Simulation summary

Calculations on Rb3Nb(O2)4 (I-42m) with HSE06 hybrid DFT yield a calculated band gap of 4.65 eV.
Calculations on tetragonal Sr4Ca3Mg (P4/mmm, #123) with r2SCAN meta-GGA yield a mean Bader charge (Sr) of 0.92 e, a mean Bader charge (Ca) of -0.72 e and a mean Bader charge (Mg) of -1.55 e.
Calculations on triclinic KLiS2O7 (P-1, #2) with r2SCAN meta-GGA yield a distance to the next valence band of 0.03 eV.
With r²SCAN+rVV10, we obtain for monoclinic C7H7CuINO2 (P21/c, #14) an electrons per atom (filled shells, C 2p) of 2.5, a band centre from the valence band top (filled shells, C 2p) of -6.61 eV, an electrons per atom (filled shells, O 2p) of 4.4, a band centre from the valence band top (filled shells, O 2p) of -6.06 eV, an electrons per atom (filled shells, I 5p) of 5.5 and a band centre from the valence band top (filled shells, I 5p) of -2.97 eV.
Calculations on Ba2NbOS3 (Immm) with HSE06 hybrid DFT yield a calculated least direct gap of 0.50 eV.
Calculations on Rb3Sr2RhO6 (C2/m) with r2SCAN meta-GGA yield a mean electron effective mass of 4.70 electron masses.
With r2SCAN meta-GGA, we obtain for trigonal LaMgPd2Zn2 (P-3m1, #164) a mean Bader basin volume (La) of 23.3 Å³, a mean Bader basin volume (Mg) of 6.1 Å³, a mean Bader basin volume (Pd) of 25.8 Å³ and a mean Bader basin volume (Zn) of 17.7 Å³.
Calculations on orthorhombic ScHfC (Pmmn, #59) with r2SCAN meta-GGA yield a mean interband ε2 from 800 to 2500 nm of 20.
With r2SCAN meta-GGA, we obtain for Mg4Ru (I4/m) a permittivity at 633 nm (ε1) of 5.7 and a permittivity at 633 nm (ε2) of 15.
Calculations on trigonal Hf(HPO3)2 (P-3m1, #164) with r²SCAN+rVV10 yield a nearest neighbours (H–P) of 1.39 Å, a nearest neighbours (P–O) of 1.52 Å and a nearest neighbours (Hf–O) of 2.05 Å.
With r2SCAN meta-GGA, we obtain for monoclinic Li3Gd(BO3)2 (P21/c, #14) a mean Bader charge (Li) of 0.90 e, a mean Bader charge (Gd) of 2.21 e, a mean Bader charge (B) of 2.41 e and a mean Bader charge (O) of -1.62 e.
With r2SCAN meta-GGA, we obtain for monoclinic Sr2Ir2Ge (C2/c, #15) a nearest neighbours (Ir–Ge) of 2.54 Å and a nearest neighbours (Sr–Ir) of 3.11 Å.
Calculations on hexagonal Ti3Ir2Ge3 (P-62m, #189) with r2SCAN meta-GGA yield a resistivity times mean free path along worst axis of 27.1 ×10⁻¹⁶ Ω m² and a spin polarisation of current of -5 %.
Calculations on orthorhombic Zr8VSn2 (Immm, #71) with r2SCAN meta-GGA yield a mean Bader basin volume (Zr) of 20.2 Å³, a mean Bader basin volume (V) of 20.3 Å³ and a mean Bader basin volume (Sn) of 31.0 Å³.
Calculations on CaRh2In2 (P4/mbm) with r2SCAN meta-GGA yield a field gradient Vzz (In) of -6.47 ×10²¹ V/m², a field gradient's asymmetry (In) of 0.16, a quadrupole coupling size (In) of 121 MHz and a highest NQR line (In) of 20.1 MHz.
Calculations on tetragonal YGaSnBr6 (P42nm, #102) with r²SCAN+rVV10 yield an electrons per atom (filled shells, Y 4d) of 1.7, an electrons per atom (filled shells, Ga 4s) of 1.9, a band centre from the valence band top (filled shells, Ga 4s) of -3.17 eV, an electrons per atom (filled shells, Ga 4p) of 0.9, an electrons per atom (filled shells, Sn 5s) of 1.9 and a band centre from the valence band top (filled shells, Sn 5s) of -5.46 eV.